With r2SCAN+rVV10//rev-vdW-DF2, we obtain for the reaction WCl5(g) + 5/2 chd(g) → W(s) + 5/2 C6H6(g) + 5 HCl(g) (chd: 1,3-cyclohexadiene) (remark: this method missed its lab check, putting depositions too far uphill) a reaction energy (electronic) of 0.44 eV, a Gibbs free energy change at 200 °C for gaseous reactants and products each at 1 bar of -2.41 eV, a Gibbs free energy change at 300 °C for gaseous reactants and products each at 1 bar of -2.89 eV and a Gibbs free energy change at 400 °C for gaseous reactants and products each at 1 bar of -3.39 eV.
With r2SCAN+rVV10, we obtain for Pd6/Ir(111) (lowest-energy 3D or upright configuration) a closest Pd···Pd contact within the cluster of 2.57 Å, a nearest-neighbor distance to a surface Ir atom of 2.55 Å, a net Bader charge of the cluster of -0.04 e, a Hirshfeld-partitioned net spin moment on the supported cluster of 0.0 μB and a cluster adhesion energy referenced to the unrelaxed gas-phase cluster in its supported shape (positive means bound) of 13.71 eV.
Calculations on Rh(100) + 0.9 H/nm² (adsorbed on the bare surface) (surface area of 1.15 nm² per cell) with r2SCAN+rVV10 (remark: its electronic state is in doubt) yield a number of broken back bonds per cell of 0.
With DFT-PBEsol, we obtain for the open [11-2] step on the (111) surface of NiSi2 (nickel disilicide) (fluorite phase, stoichiometric step one trilayer high, modelled on the unreconstructed (597) vicinal surface with 13.3 Å wide terraces capped by a full Si–Ni–Si trilayer, edge termination favoured by PBEsol at midpoint chemical potentials, minimum coordination 5 at Si) a relaxation-induced lowering of the step energy E_step per repeat unit along the edge of 436 meV, a total coordination deficit per step period relative to the terraces (r_cut = 2.80 Å) of 4, a repeat distance along the step of 6.60 Å and a step height of 3.11 Å.
Calculations on an H atom (neighbours In at 1.90 Å (which has 5 O), In at 1.95 Å (5 O); nearest O at 2.47 and 2.50 Å) at interstitial H (charge -1; as H on metal; nearest metals In at 1.9 Å, In at 2.0 Å, Zn at 2.3 Å, Zn at 2.8 Å and In at 3.2 Å) in amorphous In-Ga-Zn-O (In:Ga:Zn = 3:1:2) with DFT-r2SCAN (remark: such values missed their lab check, which had only other elements; a learned potential made the glass; usually not the lowest form at this charge; the sign means little, as η is near 1) yield a nuclear quadrupole coupling constant C_Q of ²H of -0.035 MHz and an asymmetry η_Q of the quadrupole coupling tensor of 0.92.
Calculations on gaseous SiH3(NHMe) (name: (methylamino)silane) with G0W0@ωB97X-D3(BJ)//ωB97X-D3(BJ) yield a binding energy of the occupied level numbered 1 from the HOMO, degenerate sets counted once of 9.4 eV, a binding energy of the occupied level numbered 2 from the HOMO, degenerate sets counted once of 12.5 eV, a binding energy of the occupied level numbered 3 from the HOMO, degenerate sets counted once of 13.1 eV, a binding energy of the occupied level numbered 4 from the HOMO, degenerate sets counted once of 14.6 eV, a binding energy of the occupied level numbered 5 from the HOMO, degenerate sets counted once of 15.2 eV and a binding energy of the occupied level numbered 6 from the HOMO, degenerate sets counted once of 16.3 eV.
Calculations on an antiparallel bilayer of CdI2-type ZnBr2 on ZrSe2 in AbC AcB stacking (sites lettered from the bottom, anions in capitals, strained to a common lattice) with optB86b-vdW (remark: not checked against measurements) yield a calculated energy gap of 0.4 eV.
With HSE06-D3//r2SCAN+rVV10, we obtain for SiMe3(NHSiMe3) adsorbed on Si(100)-(2×1), with one F on each dimer atom (coverage 0.85 per nm², intact) (remark: not checked against measurements) an E_ad (negative values indicate attraction to the surface) of -0.50 eV.
Calculations on the reaction O-InEt2* + H2O → O-InEt(OH)* + C2H6 (co-reactant's ligand exchange; following O-H* + InEt3 → O-InEt2* + C2H6; the grafted In is bonded to one O and one OH of the surface) on α-cristobalite SiO2(101) with a single-silanol density of 4.9 nm⁻² (in-plane supercell area of 1.63 nm²) with transition-state theory on HSE06-D3(BJ)//r2SCAN+rVV10 with a CCSD(T) cluster correction (remark: r2SCAN+rVV10 missed its lab check on barriers) yield a log10 k for the surface reaction of the adsorbed reactant (k in s⁻¹, 300 °C) of 1.6 and a log10 k for the surface reaction of the adsorbed reactant (k in s⁻¹, 400 °C) of 3.1.
Calculations on an ordered monolayer of the amine C4H11N (R-NH2 → RNH2*, R = butyl) on clean Nb(110) (surface density 3.72 molecules per nm², 2 in each cell) with BEEF-vdW on rev-vdW-DF2 geometries (remark: not checked against measurements) yield an average reaction energy per adsorbate (uncoated surface and gas as reference, negative = favourable) of -0.88 eV and a work function of the bare surface of 4.67 eV.
Calculations on a free-standing (01-11) film of 6 cation layers cut from hexagonal (P-3m1) La2O3 (indexed on a 3.9 × 3.9 × 6.1 Å cell, 2×1 cell, with 3 × (O replaced by 2 F) on each face per 55 Å² cell) with one-shot HSE06 on r2SCAN+rVV10 orbitals and geometries (remark: this method missed its lab check; the k-mesh can miss a band edge) yield an ionisation energy from the bulk band edge (mean of both faces) of 7.26 eV.
With RPBE//rev-vdW-DF2, we obtain for the reaction SiHCl3* → SiHCl2* + Cl* on Ni-terminated δ-Ni2Si(100) (axes b < a < c) precovered with 5.7 Cl per nm² (in-plane cell area 1.05 nm²) (remark: the layer rearranges into a higher form than its reference, and a lower one may exist; the barrier may be too high, as the path starts above the reactants' lowest state) a reverse barrier referenced to the products adsorbed separately of 1.15 eV.
With r2SCAN on HSE06 geometries, we obtain for Ga on Si's site in 3C-SiC (F-43m) (3C polytype, charge 0, spin 1/2, about C3v symmetry, nucleus: Si with 4 C at 1.87 to 1.89 Å, 4.9 Å from the atom with the most spin, mean of 3 alike) a ∫(ρ↑ − ρ↓) dV over the atom's Voronoi cell of 0.006 electrons.
Calculations on the etch step (*Ge)2(*GeBr)GeBr + Cl(g) → (*Ge)2GeBrCl + *GeBr• (Cl• breaking the Ge-Ge dimer bond) on Ge(100)-(2×1) surface with every surface dimer terminated by one Br per atom (surface area of 1.28 nm² per cell) with HSE06-D3(BJ)//r2SCAN+rVV10 (remark: this method missed its lab check on barriers; a barrierless path may exist; semilocal DFT tends to lower or remove radicals' barriers; without the halogen atom's spin-orbit coupling) yield an energy of the TS referenced to the separated reactants of -1.14 eV.
With DFT-HSE06, we obtain for a complex of the Li interstitial and Lu substituting for Hf in monoclinic hafnium dioxide (P21/c) (charge +1, spin 1/2, about C1 symmetry, nucleus: O with 3 Hf at 2.06 to 2.14 Å, 2.65 Å from the atom with the most spin) an integrated p spin density inside the atomic PAW sphere of 0.049 electrons.
Calculations on the Sb primary knock-on atom (PKA) in GaSb (gallium(III) antimonide) (F-43m) (17.2 eV transferred to an atom coordinated to 4 Ga, single event, 144 atoms per cell, 0 K, initial momentum along [-0.08 -1 -0.75], 33° off the direction to a bonded atom, Sb lying 4.3 Å downrange at a lateral offset of 0.7 Å) with r2SCAN molecular dynamics yield an excess potential energy over the defect-free crystal at t = 862.58 fs of 9.48 eV.
Calculations on the reaction GeH4(g) → GeH3* + H* (dissociative adsorption; GeH3 goes to the Ga atom and H to the N atom) at two bonded surface atoms (bare Ga and bare N) on clean GaN(11-20) (1.14 nm² cell) with rev-vdW-DF2//r2SCAN+rVV10 (remark: r2SCAN+rVV10 missed its lab check on barriers) yield a forward barrier, largest rise from a minimum to a saddle point of 0.69 eV.
With r2SCAN+rVV10, we obtain for the reaction B(C2H5)3(g) → B(C2H5)2* + C2H5* (dissociative adsorption; B(C2H5)2 goes to the N atom and C2H5 to the Al atom) at two top atoms that face each other across a trough (bare Al and bare N) on clean AlN(10-10) surface (in-plane supercell area of 1.23 nm²) (remark: not checked against measurements) an energy of adsorption of the unreacted species (exothermic taken as negative) of -1.97 eV and a ΔE_rxn (separated reactants → product) of -1.93 eV.
Calculations on an extra Sn atom in phosphosilicate glass with one P to eight Si (E_F halfway between the valence and conduction band edges) with DFT-r2SCAN (remark: not checked against measurements; the glass is a bond-switching model; no lower charge was tried) yield a q of the most stable charge state of 0.00 e.
Calculations on an O atom (bonded to 2 Ga and 1 Zn; 3.42 Å from the defect) at an O vacancy with one H 2.2 Å away (charge -1; as H on metal; the missing O was bonded to 3 Ga; the metals nearest to the vacant site are Ga at 1.6 Å, Ga at 1.6 Å, Ga at 2.5 Å, Ga at 3.2 Å and Ga at 3.3 Å) in amorphous In-Ga-Zn-O (In:Ga:Zn = 1:3:2) with HSE06 on r2SCAN geometries (remark: such values missed their lab check; a learned potential made the glass; metals trap two of the electrons, and in HSE06 such forms are almost never as stable as charge +1) yield a C_Q (e²qQ/h) of ¹⁷O of 4.00 MHz.
With DD-PBE0 on HSE06 geometries, we obtain for a complex of Ga substituting for Zr and Cl substituting for O in monoclinic zirconium oxide (P21/c) (charge +1, spin 1/2, on the O site with 3 Zr at a mean 2.09 Å, about C1 symmetry, nucleus: O with 1 Ga at 1.89 Å and 2 Zr at 2.10 to 2.13 Å, 2.72 Å from the atom with the most spin) (remark: this charge is never the stable one) an isotropic hyperfine interaction with the oxygen-17 nucleus of -3.46 MHz, an axial component of the ¹⁷O hyperfine tensor, (A∥ − A_iso)/2 of -4.26 MHz, an oxygen-17 quadrupole coupling constant (QCC) of -3.59 MHz and a ∫(ρ↑ − ρ↓) dV over the atom's Voronoi cell of 0.023 electrons.
With DFT-r2SCAN, we obtain for the Zn interstitial in MgO (magnesia) (uncharged) a d(Zn–O) for the 3 closest O atoms of 1.99 Å, a Zn–O stretching force constant for the 3 nearest O neighbors of 7.5 eV/Å², a minimum zinc–magnesium separation r_min of 2.11 Å and a bond-stretching force constant k between Zn and its nearest Mg neighbor of 15.0 eV/Å².
Calculations on a complex of Mg on a lattice site and B on a lattice site in C (carbon) (Fd-3m) (C3v-symmetric defect, net charge +1) with HSE06 at r2SCAN's lattice yield an average distance between the defect B atom and 3 neighboring C atoms of 1.525 Å.
Calculations on the nearest metal to an H on metal at an O vacancy holding two H (charge +2) in non-crystalline In-Ga oxide of metal composition In:Ga = 2:1 with DFT-r2SCAN (remark: such values missed their lab check; a learned potential made the glass; some sites include a lasting rearrangement of the glass) yield a ⁷¹Ga nuclear quadrupole coupling constant C_Q (mean absolute value, 5 sites with Ga in that position) of 19.4 MHz, a smallest magnitude of the ⁷¹Ga quadrupole coupling constant C_Q over 5 sites where the metal is Ga of 13.2 MHz, a largest absolute ⁷¹Ga NQCC (C_Q) across 5 sites where that atom is Ga of 23.4 MHz and a standard deviation (1σ) of the magnitude of the ⁷¹Ga quadrupolar coupling constant C_Q over 5 sites where that atom is Ga of 4.2 MHz.
Calculations on a Ga atom (bonded to 5 O; 3.13 Å from the defect) at interstitial H (charge -1; as H on metal; nearest metals In at 1.8 Å, In at 1.9 Å, Ga at 2.9 Å, Ga at 3.0 Å and Ga at 3.1 Å) in amorphous In-Ga-Zn oxide (In:Ga:Zn = 3:2:1) with LAK on r2SCAN geometries (remark: such values missed their lab check; a learned potential made the glass; usually not the lowest form at this charge; includes a lasting rearrangement of the glass) yield a ⁷¹Ga QCC (C_Q) of -8.7 MHz.
Calculations on randomly placed Al atoms on Si sites in CoSi2 (Fm-3m) (5.8 per 100 lattice sites, or 9% of the Si sites, atoms at rest, averaged over directions) with r2SCAN + Kubo-Greenwood on PBEsol geometries yield a ρ_res of 8.1 uOhm cm and a concentration-normalised residual resistivity of the defects of 1.4 μΩ cm per % of sites.
With DFT-HSE06, we obtain for an O dangling bond (backed by one Si) with added H near the interface of SiO2 on Si0.5Ge0.5(001) strained to Si (5.5 Å into the amorphous SiO2 from interface 1) (remark: one site in one model; a lower structure may be missing; this method missed its lab check) an E_pass (vs. H2 molecules, E_F at Si0.5Ge0.5 midgap, exothermic if negative) of -2.13 eV.
With LAK on r2SCAN geometries, we obtain for an In atom (bonded to 5 O; 3.66 Å from the defect) at an O vacancy with one H 2.9 Å away (charge -1; as H on metal; the missing O was bonded to 4 Zn; the metals nearest to the vacant site are Zn at 1.1 Å, Zn at 1.6 Å, Zn at 2.2 Å, Zn at 3.2 Å and Zn at 3.3 Å) in amorphous In-Ga-Zn-O (In:Ga:Zn = 1:1:4) (remark: such values missed their lab check, which had only other elements; a learned potential made the glass; metals trap two of the electrons, and in HSE06 such forms are almost never as stable as charge +1; includes a lasting rearrangement of the glass) a C_Q(¹¹⁵In) of -239 MHz.
With PBEsol on HSE06 geometries, we obtain for Co on Hf's site in HfSiO4 (I41/amd) (charge -2, spin 3/2, about Cs symmetry, nucleus: O with 1 Si at 1.61 Å, 1 Co at 2.15 Å and 1 Hf at 2.16 Å, 2.15 Å from the atom with the most spin, mean of 2 alike) an isotropic hyperfine interaction with the oxygen-17 nucleus of -16.2 MHz, an axial component of the ¹⁷O hyperfine tensor, (A∥ − A_iso)/2 of -2.38 MHz and a ∫(ρ↑ − ρ↓) dV over the atom's Voronoi cell of 0.040 electrons.
Calculations on a Si atom (in C8H19N2Si; bonded to H and 2 N, and to N of the surface) of reacted SiH2(NHtBu)2 (split into C8H19N2Si (on N and Si), H (on Si) and 2 × H (on N)) on clean (0001) surface of β-Si3N4 (surface coverage 0.67 nm⁻²) with PBEsol ΔSCF on r2SCAN+rVV10 geometries (remark: its lab check passed, but had no case like this; the surface is metastable, as it has a lower form; other products may be lower) yield a Si 2p3/2 BE (vs. E_vac of the adsorbate-free surface, one-point calibration to experiment) of 107.04 eV and a ΔBE(Si 2p3/2) vs. the substrate peak of 0.31 eV.
With PBE0-D3(BJ)/SMD//B3LYP-D4, we obtain for the breaking of the Ge-Si bond in a cluster model of SiGe, Ge(SiH3)(OH)2-SiH3, on reaction with OH⁻ in the aqueous phase (cluster-continuum, 1 added explicit waters, etchant at 1 M, addition–elimination via an adduct) (remark: this method missed its lab check; the change with temperature is unreliable; with so few waters the barrier may be far off; ωB97M-V's barriers for Ge and SiGe are far above those from measured etch rates) a log10 of the per-bond transition state theory rate in s⁻¹ at 80 °C in 1 M etchant of 3.1.
Calculations on atomic carbon adsorbed on the (110) surface of NiAl (nickel monoaluminide) (Pm-3m) (on unreconstructed stepped (5 4 -1) with 10.5 Å terraces and step edges parallel to [1-11], one C every 9.9 Å along the step direction) with DFT-PBEsol (remark: the same calculation in r2SCAN+rVV10 missed its lab check) yield a step-edge binding energy E_b (most favourable terrace site to most favourable step site, positive for attraction to the step) of -0.12 eV, a change in step line energy upon C segregation from the terrace to the step edge of 13 meV/Å, a log10 of the step-to-terrace site occupancy ratio (most stable site of each, dilute Boltzmann estimate at 25 °C) of -2.1, a log10 of the step-to-terrace site occupancy ratio (most stable site of each, dilute Boltzmann estimate at 200 °C) of -1.3 and a log10 of the step-to-terrace site occupancy ratio (most stable site of each, dilute Boltzmann estimate at 400 °C) of -0.9.